DFT results

crystal & space group & system & functional & result \\
\hline
BeMnAl$_2$O$_6$ & #2 & - & DFT (r2SCAN) & calculated density 4.19 g/cm³; formation energy ΔE$_{cp}$ relative to the most competing phases 51 meV/atom; cohesive energy per atom 5.94 eV per atom \\
LiCa$_2$Ir & #225 & - & DFT (r2SCAN) & calculated density 5.32 g/cm³; formation energy ΔE$_{cp}$ relative to the most competing phases 67 meV/atom; cohesive energy per atom 3.44 eV per atom; DOS at the Fermi level 0.22 per eV per atom \\
RhSi$_3$P$_3$ & #8 & - & DFT (r2SCAN) & calculated density 3.98 g/cm³; formation energy ΔE$_{cp}$ relative to the most competing phases -99 meV/atom; cohesive energy per atom 4.72 eV per atom \\
U$_2$VO$_7$(PO$_4$) & #119 & - & DFT (PBEsol) & calculated density 4.17 g/cm³ \\
RuOCl$_2$F & #136 & - & r2SCAN+rVV10 & calculated density 3.62 g/cm³; cohesive energy per atom 3.71 eV per atom \\
Ni$_2$SeS & #115 & - & DFT (r2SCAN) & calculated density 5.58 g/cm³; formation energy ΔE$_{cp}$ relative to the most competing phases 82 meV/atom; cohesive energy per atom 4.03 eV per atom; DOS at the Fermi level 0.24 per eV per atom \\
LuHCl$_2$ & #194 & - & rev-vdW-DF2 & calculated density 5.55 g/cm³ \\
GaSi$_8$P & #160 & - & DFT (r2SCAN) & calculated density 2.68 g/cm³; formation energy ΔE$_{cp}$ relative to the most competing phases 14 meV/atom; cohesive energy per atom 4.45 eV per atom \\
TlInTe$_2$ & #119 & - & r2SCAN+rVV10 & calculated density 6.87 g/cm³; formation energy ΔE$_{cp}$ relative to the most competing phases 73 meV/atom; cohesive energy per atom 2.90 eV per atom \\
Mn2C & Pnnm & - & DFT (r2SCAN) & calculated density 6.39 g/cm³; cohesive energy per atom 4.77 eV per atom; DOS at the Fermi level 0.45 per eV per atom \\
Cs$_3$Ca$_2$MgBi$_3$ & #67 & - & r2SCAN+rVV10 & calculated density 4.95 g/cm³; formation energy ΔE$_{cp}$ relative to the most competing phases 5 meV/atom; cohesive energy per atom 2.63 eV per atom \\
Ta$_2$O$_3$ & #148 & spin-unpolarized & DFT (PBE) & calculated density 9.79 g/cm³; cohesive energy per atom 7.50 eV per atom \\